Calculated properties

| Crystal | Case | Theory | Remark | ⁶⁷Zn NQCC (C_Q) [MHz] |
|---|---|---|---|---|
| amorphous indium zinc oxide with an atomic In:Zn ratio of 1:5 | Zn atom (bonded to 5 O at 1.96 to 2.23 Å), quenched, defect-free, sample ID 6 | HSE06 on r2SCAN geometries | such values missed their lab check; a learned potential made the glass; the sign means little, as η is near 1 | -20.5 |
| amorphous In-Zn oxide (In:Zn = 1:2) | Zn atom (bonded to 4 O; 3.77 Å from the defect) at an O vacancy holding two H (charge +2; as one H on metal and a hydroxyl; the missing O was bonded to 2 In and 2 Zn; nearest metals In at 2.1 Å, Zn at 2.1 Å, Zn at 2.4 Å, In at 2.8 Å and Zn at 3.0 Å) | HSE06 on r2SCAN geometries | such values missed their lab check; a learned potential made the glass | -17.2 |